the aqueous cleavage of the Si-As bond of Si(OH)3-AsH2 (a cluster model of arsenic-doped silicon) by HF (3 additional explicit H₂O, etchant at 1 mol L⁻¹, associative reaction path) was studied in ωB97M-V/C-PCM//B3LYP-D4 (remark: this method missed its lab check; in ωB97M-V/SMD it lies below a neighboring minimum, so is no barrier from that side), where its free energy of the third transition state (2 hydrogen transfers) relative to the isolated reactants at 25 °C equals 27.1 kJ mol⁻¹.